When Po<sub>2</sub>Se<sub>3</sub> (C2/m) is calculated with r2SCAN+rVV10, the interband ε<sub>2</sub> at 0.5 eV is 48, the interband ε<sub>2</sub> at 0.75 eV is 29, the interband ε<sub>2</sub> at 1 eV is 22, the interband ε<sub>2</sub> at 1.25 eV is 23, the interband ε<sub>2</sub> at 1.5 eV is 36 and the interband ε<sub>2</sub> at 2 eV is 46.
When Ga<sub>2</sub>RuSc<sub>2</sub> (C2/m) is calculated with DFT-r2SCAN, the interband ε<sub>2</sub> at 0.5 eV is 51, the interband ε<sub>2</sub> at 0.75 eV is 43, the interband ε<sub>2</sub> at 1 eV is 33, the interband ε<sub>2</sub> at 1.25 eV is 29, the interband ε<sub>2</sub> at 1.5 eV is 26 and the interband ε<sub>2</sub> at 2 eV is 19.